With DFT-r2SCAN, we obtain for a dilute Ru impurity in Nb₈Ta (#139) a dilute heat of solution of Ru of -1.15 eV, a heat of solution of ruthenium at its solubility limit of 0.27 eV and a ΔV_rel(Ru) of -5.8 Å3.
Calculations on a dilute Ru impurity in Zr₈N₅ (#115) with DFT-r2SCAN yield a dilute heat of solution of Ru of 1.46 eV, a heat of solution of ruthenium at its solubility limit of 2.66 eV and a ΔV_rel(Ru) of -6.9 Å3.